rock salt GaN with Mg on 12.5% of the cation sites and Zr on 12.5% of the cation sites, stress-free, one quasi-random Ga36Mg6Zr6N48 cell
functional: LDA
remark: the same calculation in r2SCAN+rVV10 missed its lab check
energy relative to the wurtzite phase: 469.8 meV per formula unit

stack of fcc rhodium (111) topped by B20-phase CoSi (001), stacking from bottom to top, 15:5 coincidence cell, strain ≤ 1.6%, close-packed rows rotated by 3° from one crystal to the next
functional: LDA + Landauer transport
remark: the same calculation in r2SCAN missed its lab check on sharp joins of pure metals; an idealized interface; sensitive to the cell, as the crystal has few channels; its magnetic state is unsure
area-normalized resistance: 16.3 fΩ m²
mean electron reflection probability for incidence from the lower Rh: 98.0 %
averaged electron reflection probability from the overlying CoSi side: 42.2 %
ballistic Landauer conductance per unit area: 0.04291 ×10¹⁵ S/m²

monoclinic HfO$_{2}$($\bar{1}$11) hydroxylated to 2.3 bridged and 2.3 terminal OH groups/nm², surface O atom (bonded to 3 Hf, and to Zr of the adsorbate; 1.2 Å below the adsorbate-free surface's top heavy atom) beside reacted ZrCl4 (split into Cl3Zr (on Hf and O) and Cl (on Hf)), surface concentration Γ = 0.76 nm⁻²
functional: HSE06 ΔSCF on r2SCAN+rVV10 geometries
remark: its lab check passed, but had no case like this; other products may be lower
E$_{B}$(O 1s) (adsorbate-free surface E$_{vac}$ = 0, calibrated to one experimental line): 535.00 eV
O 1s core-level shift with respect to the substrate line: -0.20 eV

hexagonal Y$_{5}$Ge$_{3}$C (P6$_{3}$/mcm), structure optimized with r2SCAN
functional: r2SCAN + SOC
a-axis ρ₀λ figure of merit in the constant-mean-free-path approximation: 72.8 ×10⁻¹⁶ Ω m²
(ρ₀λ)_c, constant mean free path: 14.8 ×10⁻¹⁶ Ω m²
ρ·λ (constant-MFP model, with ρ taken as 3/Tr σ): 31.6 ×10⁻¹⁶ Ω m²

an adatom of Al on free-standing monolayer 2H-MoTe2
functional: HSE06
q at E$_{F}$ = E$_{VBM}$ + E$_{g}$/2: 1 e
most positive thermodynamically stable charge: 1 e
most negative thermodynamically stable charge: -1 e

gaseous Ga(SH)⁺, doublet, cation of: (sulfanyl)gallium
functional: ωB97X-D3(BJ)
ZPE: 0.227 eV

h-BN, titanium dopant on a boron site
functional: HSE06
Ti–N nearest-neighbour bond length for charge +1: 1.80 Å
Δr(Ti) from the lattice site, q = +1: 0.96 Å
Ti–N nearest-neighbour bond length for charge 0: 1.88 Å
Δr(Ti) from the lattice site, q = 0: 1.13 Å
Ti–N nearest-neighbour bond length for charge -1: 1.93 Å
Δr(Ti) from the lattice site, q = -1: 1.26 Å

an O vacancy near the interface of amorphous HfO2 on amorphous In3GaZn2O8, 6.0 Å into the amorphous HfO2 from interface 2, total charge +2, reaction: H in the O vacancy + H on a nearby anion → the vacancy + H2
functional: HSE06 + transition-state theory with a kT/h prefactor
remark: one path at one site in one model; not checked against measurements
log10 of the zero-point-energy-corrected forward reaction frequency in Hz (s⁻¹) at 125 °C: -9.7
log10 of the zero-point-energy-corrected forward reaction frequency in Hz (s⁻¹) at 400 °C: -0.2
log10(k$_{rev}$/s⁻¹) with zero-point energy correction at 125 °C: 7.5
log10(k$_{rev}$/s⁻¹) with zero-point energy correction at 400 °C: 10.0

amorphous indium gallium zinc oxide with an atomic ratio of In:Ga:Zn = 4:2:3, O atom (bonded to 2 Ga and 1 Zn; 2.48 Å from the defect) at an O vacancy (charge +2; the missing O was bonded to 2 In and 1 Ga; nearest metals In at 2.3 Å, In at 2.3 Å, Ga at 2.4 Å, Zn at 2.6 Å and Zn at 3.4 Å)
functional: HSE06 on r2SCAN geometries
remark: such values missed their lab check; a learned potential made the glass
¹⁷O quadrupole coupling C_Q (eQV_zz/h): 4.32 MHz

CH3O adsorbed on Al/Rh-terminated RhAl(110)
functional: rev-vdW-DF2
net Bader charge of the adsorbate: -0.84 e
ΔΦ (after minus before adsorption) at one adsorbate per 1.01 nm²: -0.62 eV
wavenumber of the stiffest harmonic adsorbate mode: 3031 1/cm

an isolated pair of neutral As and Au atoms, lowest electronic state found, relative to the separate atoms
functional: scalar-relativistic Hartree-Fock
remark: not checked against measurements
interatomic potential energy U(r) at r = 0.35 Å: 8963.9 eV
interatomic potential energy U(r) at r = 0.4 Å: 6160.5 eV
interatomic potential energy U(r) at r = 0.45 Å: 4353.4 eV
interatomic potential energy U(r) at r = 0.5 Å: 3110.8 eV
interatomic potential energy U(r) at r = 0.6 Å: 1632.2 eV
interatomic potential energy U(r) at r = 0.7 Å: 921.3 eV

α-AlF3(01-12) at its fivefold site, reaction Al(py)2* + 3 F* → Al vacancy + AlF3(py)2(g) (py = pyridine) at a top Al atom (originally bonded to 5 F), 1.92 nm² cell
functional: RPBE//r2SCAN+rVV10
remark: not checked against measurements; a state may be metastable
E$_{des}$(etch product): 0.99 eV